A neutral Zn_Al center (13-fold site) in Al6FeZn2 (P-62m) (27-atom simulation cell) was studied in DFT-PBEsol, where its electronic DOS in a window of about ±0.4 eV centered on the Fermi energy equals 0.446 states/eV per atom.
A neutral Pt_Nb center in Nb3Pt2Ta3 (R32) (32-atom simulation cell) was studied in DFT-r2SCAN, where its mean radial displacement of the defect's first coordination shell (positive outward) equals -0.001 Å and its largest displacement of a host atom equals 0.091 Å.
Cl2FRb(010) surface (Cm) (film 6.9 angstroms in thickness) was studied in DFT-HSE06, where its CBM depth below vacuum equals 2.90 eV.
Within DFT-HSE06, HfMgSn2(10-10) surface (R-3m) (film 8.6 angstroms in thickness) is found to have an electronic DOS in a window of about ±0.2 eV centered on the Fermi energy of 0.317 states/eV per atom.
CNbTi (R3m) was studied in DFT-HSE06 (remark: doubtful: it includes the strain energy of another functional's geometry), where its ΔEf equals -0.67 eV atom⁻¹.
Within vdW-DF2, an Ag_Pt center (site 3 of 3) in Pd3Pt3Y2 (Pmmm) (1 out of 12) (remark: doubtful: it includes the strain energy of another functional's geometry) is found to have a ΔE_sub of 0.60 eV.
Cd4Hg3S6Se (Cm) was studied in DFT-PBEsol, where its incompressibility equals 59 GPa.
Within DFT-r2SCAN, a neutral Va_V center (site 5 of 9) in S8V9 (P1) (34-atom cell, V-rich growth conditions) is found to have a formation energy of 1.82 eV.
The (110) surface of Ti4PtZn (P4/mmm) (8.8 Å film) was studied in DFT-PBEsol, where its surface energy per unit area equals 2.10 J m-2.
Co3Cu3Ni5 (Cm) was studied in AM05, where its electronic DOS in a window of about ±0.4 eV centered on the Fermi energy equals 1.195 states/eV per atom, its electron spin polarization in an energy window around EF equals -65.26 % and its maximum atom-resolved spin moment equals 1.658 Bohr magnetons.
Within DFT (LDA), a neutral In vacancy (next to 3 Ag, 12 Cu and 1 In) in AgCu8In3 (Cm) (36-atom cell) is found to have an electronic DOS in a window of about ±0.4 eV centered on the Fermi energy of 0.354 states/eV per atom.
Sb substituting for Fe in Cu3FeS4 (I-42m) (1 in 4) was studied in DFT-r2SCAN, where its electronic DOS in a window of about ±0.4 eV centered on the Fermi energy equals 0.494 states/eV per atom, its electron spin polarization in an energy window around EF equals 38.63 %, its total spin magnetic moment of the cell equals 9.108 Bohr magnetons and its maximum atom-resolved spin moment equals 3.412 Bohr magnetons.
Within DFT-HSE06, ZnTa2O6 (P42/mnm) is found to have a calculated E_gap of 4.43 eV. Experiment gives ZnTa2O6 (Pbcn) a band gap of 4.36 eV.
CGe4Si5 (Cm) was studied in HSEsol, where its electronic DOS in a window of about ±0.4 eV centered on the Fermi energy equals 0.029 states/eV per atom.
Within DFT-HSE06, Br3K(10-10) surface (R-3m) (film 10.7 angstroms in thickness) is found to have a calculated E_gap of 2.97 eV.
Ba2Zn(101) surface (I4/mcm) (film 13.7 angstroms in thickness) was studied in PBEsol+D3(BJ), where its electronic DOS in a window of about ±0.2 eV centered on the Fermi energy equals 1.344 states/eV per atom.